Calculated properties

hybrid DFT (HSE06) gives Ca2Rh3Sn5 (space group Cmc21) a calculated VBM–CBM gap of 0.00 eV.
DFT (r2SCAN) gives RuCd$_{31}$Se$_{32}$ (space group P1, triclinic) a calculated VBM–CBM gap of 0.10 eV.
r²SCAN+U predicts that WZnBa$_2$O$_6$ (space group Fm$\bar{3}$m, cubic) has a calculated VBM–CBM gap of 3.54 eV.
hybrid DFT (HSE06) predicts that MoSn$_7$Zn$_8$Ag$_{16}$Te$_8$S$_{24}$ (space group Cm, monoclinic) has a calculated VBM–CBM gap of 0.64 eV.
hybrid DFT (HSE06) gives Al$_2$CTe (space group I$\bar{4}$2d, tetragonal) a calculated VBM–CBM gap of 1.40 eV.
hybrid DFT (HSE06) gives Ba3In2(AsO4)4 (space group P21/c) a calculated VBM–CBM gap of 5.01 eV.
hybrid DFT (HSE06) gives BaLi$_2$SiS$_4$ (space group I$\bar{4}$2m, tetragonal) a calculated VBM–CBM gap of 3.71 eV.
hybrid DFT (HSE06) gives VK$_2$S$_2$F (space group P$\bar{3}$m1, trigonal) a calculated VBM–CBM gap of 1.66 eV.